According to ωB97X-D3(BJ), the vapor-phase conversion of RuF5 to Ru(CH3CH(CH3)O)F4 by protonolysis with CH3CH(CH3)OH (byproduct HF) has a new Ru–O bond length in the first product of 1.78 Å, a Mayer bond order of the new Ru-O bond in the first product of 1.21, a Hirshfeld stockholder charge on the first product's ruthenium atom of 0.95 e, a length of the newly formed H–F bond in the second product of 0.93 Å and a MBO(H–F) for the new bond in the second product of 0.97.